According to r2SCAN, Rb2AuNpO6 [I4/mmm] has a field gradient Vzz (Rb) of -1.00 ×10²¹ V/m², a field gradient's asymmetry (Rb) of 0.00, a quadrupole coupling size (Rb) of 3.22 MHz, a highest NQR line (Rb) of 1.61 MHz, a field gradient Vzz (Np) of 84.8 ×10²¹ V/m² and a field gradient's asymmetry (Np) of 0.00. According to r2SCAN, CrRu₆Ir₂ [C2/m] has a mean Bader charge (Cr) of 0.91 e, a mean Bader charge (Ru) of 0.02 e and a mean Bader charge (Ir) of -0.52 e. According to r2SCAN, Ti₃Ni₃Pt₂ [Pmmm] has a bulk modulus of 203 GPa. According to r²SCAN+rVV10, YIn₂SnSe₄ [P2/m] has a mean Bader basin volume (Y) of 15.4 Å³, a mean Bader basin volume (In) of 24.2 Å³, a mean Bader basin volume (Sn) of 24.0 Å³ and a mean Bader basin volume (Se) of 31.8 Å³. At the r2SCAN level, TaNi₉Ga₂ [P4/mmm] shows a width of hyperbolic range of 0.00 eV and a mean interband ε2 from 800 to 2500 nm of 55. At the r²SCAN+rVV10 level, Cs₃Au₂Br₇ [I4/mmm] shows a unscreened plasma energy of free electrons of 2.73 eV, a least unscreened plasma energy over polarisations of 0.18 eV, a lowest plasmon of 1.68 eV, a width of clear window above plasmon of 0.76 eV, a sunlight absorbed by an opaque piece of 62 % and a daylight through a 10 nm film of 88 %. At the r²SCAN+rVV10 level, LaNCl₃ [P1̄] shows an electrons per atom (filled shells, La 5d) of 1.2, a band centre from the valence band top (filled shells, La 5d) of -1.68 eV, an electrons per atom (filled shells, La 4f) of 0.2, a band centre from the valence band top (filled shells, La 4f) of -0.86 eV, an electrons per atom (filled shells, N 2p) of 3.0 and a band centre from the valence band top (filled shells, N 2p) of -3.58 eV. At the r2SCAN level, antiperovskite Sc3InC [Pm-3m] shows a volume of 18.8 Å³/atom.